Computed values

Task: estimate the DFT-LDA result for lanthanum and tantalum co-doped ZrO<sub>2</sub>, monoclinic P21/c polymorph, 6.25% and 6.25% of cation sites respectively (fully relaxed, single Zr<sub>28</sub>La<sub>2</sub>Ta<sub>2</sub>O<sub>64</sub> SQS) (remark: not checked against measurements).
Answer: shortest axis of the pseudocubic unit cell 5.113 angstrom, intermediate pseudocubic lattice parameter 5.212 angstrom and longest pseudocubic lattice constant 5.248 angstrom